Computed values

Within r²SCAN, orthorhombic Gd3 O7 Re1 (Cmcm) (remark: the magnetic order is undecided) is found to have a net magnetic moment of 0.00 μB per atom.
cubic Pb1 Rh2 Sc1 (Fm-3m) was studied in r²SCAN, where its formation energy equals -0.65 eV per atom.
triclinic Mg2 Mn3 O7 (P-1) was studied in r²SCAN, where its volume equals 10.6 Å³ per atom.
Within r²SCAN, cubic In1 Li1 Mg1 Ni1 (F-43m) is found to have a computed band gap of 0.00 eV.